crystal; space group; method; remark; formation energy [eV atom⁻¹]
Al5GaP2As4; C2; SevenNet-l3i5 (machine-learned potential); -; -0.23
Zr2PtPd; Pmn2_1; SevenNet-l3i5 (machine-learned potential); -; -0.88
LaGa3Al; I4mm; DFT (r2SCAN); -; -0.53
Hf3Cu4Ge2; P-62m; PET-MAD-S 1.6 (machine-learned potential); -; -0.47
Pd3AgCu3AuIn4; P3m1; DFT (PBEsol); -; -0.20
RuCrO4; Cmmm; r2SCAN+rVV10; doubtful; -1.74
Ti4Rh8Ni3Pd; I4/mmm; DFT (r2SCAN); -; -0.62
Fe4Co; Fmmm; DFT (r2SCAN); -; -0.07